Computed values

PBEsol ΔSCF on r²SCAN+rVV10 geometries predicts that a surface Ta atom (bonded to 5 O, and to O of the adsorbate; 1.9 Å below the adsorbate-free surface's top heavy atom) beside intact adsorbed MoO2Cl2 on amorphous Ta2O5 surface at a coverage of 4.7 OH per nm² (adsorbed at an areal density of 0.79/nm²) (remark: its lab check passed, but had no case like this; one small patch, and a learned potential made the glass; the surface is metastable, as it has a lower form; its calibration, in a metal, may not carry over; less sure for a transition metal in a compound) has a BE(Ta 4f7/2) relative to E_vac of the surface prior to adsorption (single-line experimental calibration) of 30.46 eV.
rev-vdW-DF2 predicts that an ordered monolayer of the phosphonic acid C18H39O3P (R-PO(OH)2 → RPO3* + H2, R = octadecyl) on clean iridium (111) surface (surface density 4.49 molecules per nm², 2 in each cell) (remark: this kind of calculation missed its lab check; such tilts were far too large) has an average tail tilt angle from the surface normal of 40.5 deg.
r²SCAN+rVV10 predicts that the reaction SiH2Cl2(g) → SiH2Cl* + Cl* (dissociative adsorption) at two neighbouring rebonded atoms at a step's foot (bare Si and bare Si) on otherwise H-covered Si(001)-2×1 with rebonded SB steps (4.73 nm² cell) has a change in activation energy on including ZPE, with the adsorbed state as the initial state of -0.02 eV, a zero-point vibrational energy (ZPVE) correction to the TS energy, relative to the separated reactants of -0.01 eV, a change in zero-point energy on adsorption, before reaction of 0.01 eV and a zero-point energy correction to the reaction energy from the separated reactants to the product of 0.02 eV.
HSE06 predicts that one Cl atom replacing one O atom in amorphous In-Ga-Zn oxide (In:Ga:Zn atomic ratio 1:1:2) (site: O, original neighbors: Zn 1.93 Å, Zn 2.01 Å, In 2.08 Å, Zn 2.11 Å) (remark: a learned potential made the glass; not checked against measurements; one site in one model; one of its charges may have a lower form; the ion has left its site, so it's more like an interstitial near a neutral vacancy; includes a lasting rearrangement of the glass) has a (+1/-1) thermodynamic transition level below the conduction band edge of -0.39 eV.